First-principles data

ZnAlAsS [R3m] was studied in DFT-r2SCAN, where its field gradient Vzz (Zn) equals -3.41 ×10²¹ V/m², its field gradient's asymmetry (Zn) equals 0.00, its quadrupole coupling size (Zn) equals 10.0 MHz, its highest NQR line (Zn) equals 3.01 MHz, its field gradient Vzz (Al) equals 1.39 ×10²¹ V/m² and its field gradient's asymmetry (Al) equals 0.00.

K2AuSbBr6 [P1] was studied in r²SCAN+rVV10, where its field gradient Vzz (Sb) equals 3.32 ×10²¹ V/m², its field gradient's asymmetry (Sb) equals 0.11, its quadrupole coupling size (Sb) equals 43.5 MHz and its highest NQR line (Sb) equals 13.0 MHz.

Within DFT-r2SCAN, LaCuSeS [P21/c] is found to have a field gradient Vzz (La) of -9.68 ×10²¹ V/m², a field gradient's asymmetry (La) of 0.27, a quadrupole coupling size (La) of 48.2 MHz, a highest NQR line (La) of 10.3 MHz, a field gradient Vzz (Cu) of 1.90 ×10²¹ V/m² and a field gradient's asymmetry (Cu) of 0.35.

La6Ir3Sb [P21/m] was studied in DFT-r2SCAN, where its field gradient Vzz (Sb) equals 5.33 ×10²¹ V/m², its field gradient's asymmetry (Sb) equals 0.50, its quadrupole coupling size (Sb) equals 69.9 MHz and its highest NQR line (Sb) equals 20.1 MHz.

Ca6N3H2 [C2/m] was studied in DFT-r2SCAN, where its field gradient Vzz (H) equals 0.04 ×10²¹ V/m², its field gradient's asymmetry (H) equals 0.10, its quadrupole coupling size (H) equals 0.0028 MHz and its highest NQR line (H) equals 0.0022 MHz.

Within DFT-r2SCAN, ThMgZn [P-62m] is found to have a field gradient Vzz (Th) of 25.0 ×10²¹ V/m², a field gradient's asymmetry (Th) of 0.05, a quadrupole coupling size (Th) of 1877 MHz, a highest NQR line (Th) of 563 MHz, a field gradient Vzz (Mg) of -0.38 ×10²¹ V/m² and a field gradient's asymmetry (Mg) of 0.64.

Within r²SCAN+rVV10, Tl4GeS4 [Cc] is found to have a field gradient Vzz (Ge) of -0.78 ×10²¹ V/m², a field gradient's asymmetry (Ge) of 0.89, a quadrupole coupling size (Ge) of 3.69 MHz and a highest NQR line (Ge) of 0.573 MHz.

Fr2CuInCl6 [Fm-3m] was studied in r²SCAN+rVV10, where its field gradient Vzz (Fr) equals 0.00 ×10²¹ V/m², its field gradient Vzz (Cu) equals 0.00 ×10²¹ V/m², its field gradient Vzz (In) equals 0.00 ×10²¹ V/m², its field gradient Vzz (Cl) equals 15.4 ×10²¹ V/m², its field gradient's asymmetry (Cl) equals 0.00 and its quadrupole coupling size (Cl) equals 30.5 MHz.